First-principles data

Calculations on the reaction MoH2Cp2* → MoH2(Cp)* + (Cp)* on Mo(110) precovered with 1.7 (Cp) per nm² (surface cell area 1.75 nm²) with rev-vdW-DF2 (remark: the barrier may be far too high, as the path may not begin at the reactant's lowest pose) yield a Mo–C distance in the transition state, breaking bond of 2.75 Å, an absolute value of the transition-state imaginary frequency, frozen slab of 72 cm⁻¹, a q_ads(TS), net Bader charge of -1.58 e and a zero-point vibrational energy correction to the forward reaction barrier of -0.01 eV.
Calculations on AlHMe2 adsorbed on bare Ge(100), with buckled dimers (p(2×2)) (not dissociated, surface concentration 0.78E14 cm-2) with r²SCAN+rVV10 (remark: at best metastable, as a reacted form is lower in r2SCAN+rVV10) yield a surface deformation energy of 0.27 eV, an adsorbate deformation energy of 1.54 eV, an interaction energy of the strained adsorbate and surface in the distortion/interaction analysis of -2.85 eV and a change in nonlocal dispersion energy on adsorption of -0.37 eV.
Calculations on CH3N(C)CH2C(CH)O* dissociation into CH3N(C)CH2CO* and CH* on Ni(111) with harmonic transition-state theory on RPBE//rev-vdW-DF2 yield a log₁₀ of the forward rate constant kf (s⁻¹) at 200 °C of 6.8, a log₁₀ of the forward rate constant kf (s⁻¹) at 300 °C of 8.0, a log₁₀ of the forward rate constant kf (s⁻¹) at 400 °C of 8.8 and a log₁₀(k_−1/s⁻¹), reverse step, per site with θ = 1 for each reacting adsorbate, T = 300 °C of 6.3.
Calculations on the first transition state in SiO2 hydrolysis in liquid water, modeled as Si-O bond breaking in the Si(OSiH3)3-OSiH3 cluster (3 further explicit waters, in pure water, associative path; at this point: Si-O forms) with B3LYP-D4/C-PCM yield a Si(central)–O(leaving) bond length of 1.643 Å, an imaginary frequency magnitude of 80 cm⁻¹, a length of the forming Si–O bond of 2.188 Å and a ∠(incoming group···central atom–leaving group) of 80 degrees.
Calculations on Ga on Ba's site in rhombohedral BaTiO3 (space group R3m) with DD-RSH-CAM (remark: this method missed its lab check) yield a q_max (stable charge states) of 1 e and a lower limit of the stable charge states of -1 e.
With DFT (r2SCAN), we obtain for polar orthorhombic (Pca21) HfO2 with Tm on 12.5% of the cation sites and compensating vacancies on 3.12% of the O sites (stress-free, one quasi-random Hf28Tm4O62 cell) (remark: not checked against measurements) a lattice constant a of 5.254 Å, a unit-cell parameter b of 5.063 Å and a lattice constant c of 5.115 Å.
Calculations on SiH3 on the bare (010) surface of orthorhombic NiSi (Pnma, b the shortest lattice parameter) (coverage 0.89 per nm², reacted: split into SiH2 (on Ni and Si) and H (on Si), 1 Si-H bond opened) with rev-vdW-DF2 (remark: not checked against measurements; the thin slab distorts; the surface is metastable, as it has a lower form; other products may be lower) yield a reactive adsorption energy E_ads vs. gas-phase adsorbate (more negative = stronger binding) of -3.29 eV.
With optB88-vdW//r²SCAN+rVV10, we obtain for the reaction [C4H11O3P]* + Ru(tmm)(CO)3 → [C4H11O3P]Ru(tmm)(CO)2* + CO (Ru(tmm)(CO)3 = tricarbonyl(trimethylenemethane)ruthenium) at a full inhibitor layer of butylphosphonic acid (bound by BuPO3H2 + OH* → PC4H10O3* + H2O; 4.5 per nm²), less one molecule per cell, on hydroxylated m-ZrO2(-111), bridging OH coverage 4.5 nm⁻² (1.33 nm² supercell) (remark: not checked against measurements; the reference layer relaxed to a lower form) a reaction energy with the products still adsorbed, referenced to the separated reactants of 1.14 eV and an overall energy change of reaction from isolated reactants to isolated products of 1.45 eV.
Calculations on cyclo[CCHCHCHCH] adsorbed on Ni-terminated δ-Ni2Si(100) (axes b < a < c) with RPBE//rev-vdW-DF2 (remark: the same calculation in rev-vdW-DF2 missed its lab check) yield a ΔE_form (ref. CH4(g) and H2(g)) of 6.96 eV.
With a collision-limit estimate on r²SCAN-D4//PBE0-D3(BJ) with Lindemann falloff, we obtain for the gas-phase reaction MoOBr2 → MoBr2 + O (remark: not checked against measurements) a decadic logarithm of the maximum rate coefficient in s⁻¹ at 300 °C in 100 Pa of N2 of -45.0.
Calculations on Cl in place of one Mo atom 1.5 Å below the Si-terminated Mo3Si(110) surface (Cl relaxes off the site) with r²SCAN+rVV10 on rescaled rev-vdW-DF2 geometries (remark: the same calculation in rev-vdW-DF2 missed its lab check on pure metals; metastable, as the impurity lies lower away from the site) yield a reaction energy for substituting Cl for Mo, consuming HCl(g) and yielding ½ H2(g) and Mo(s) of 2.36 eV and a segregation energy E_seg with respect to the same type of site at a depth of 4.1 Å (negative if this site is favoured) of -2.27 eV.
With CCSD(T)//ωB97X-D3(BJ), we obtain for gaseous AlCpCl2 (name: dichloro(cyclopentadienyl)aluminium) (remark: not checked against measurements) a VIE of 9.53 eV, an adiabatic IP of 8.97 eV, an adiabatic electron affinity including structural rearrangement of the anion of 0.79 eV and a vertical detachment energy (VDE) of the structurally rearranged anion of 2.57 eV.
With RPBE//r²SCAN+rVV10, we obtain for the etch step (*O)2(*S)SiF + H2O(g) → (*O)(*S)SiF(OH) + *OH (H2O breaking the Si-O back bond; S in place of one of the site's O neighbours) on α-cristobalite SiO2(101) with 4.9 single Si-OH groups per nm² (1.63 nm² surface cell) (remark: r2SCAN+rVV10 missed its lab check on barriers) an E(TS) − E(adsorbed state) of 1.95 eV, a ΔETS (relative to the separated reactants) of 1.63 eV and a backward reaction barrier of 0.81 eV.
With DFT (r2SCAN), we obtain for Ru on Si's site in Ti5Si3 (space group P63/mcm) an atomic magnetic moment of ruthenium of 0.0 μB, an Ω_rel of 1.9 Å^3, a minimum Ru-Ti distance of 2.58 Å and a minimum Ru-Si distance of 2.81 Å.
Calculations on the reaction CCTBA → Co2(CO)6* + C6H10* (CCTBA = dicobalt hexacarbonyl tert-butylacetylene) on bare Ru(0001) slab (1.01 nm² supercell) with RPBE//r²SCAN+rVV10 (remark: r2SCAN+rVV10 missed its lab check on barriers; a higher saddle may lie on the way; crowded by its periodic images; the adsorbed molecule has a nearly broken bond; the saddle covers only part of the step; the saddle may be that of another motion) yield a surface reaction barrier starting from the adsorbed state of 0.87 eV.
Calculations on the reaction Al(CH3)Cl* → AlCl* + CH3* on Al-terminated θ-CuAl2(001) with harmonic transition-state theory on rev-vdW-DF2 (remark: this method missed its lab check on barriers) yield a log₁₀ of the forward rate constant kf (s⁻¹) at 200 °C of 6.2, a log₁₀ of the forward rate constant kf (s⁻¹) at 300 °C of 7.4, a log₁₀ of the forward rate constant kf (s⁻¹) at 400 °C of 8.2 and a log₁₀(k_−1/s⁻¹), reverse step, per site with θ = 1 for each reacting adsorbate, T = 300 °C of 9.9.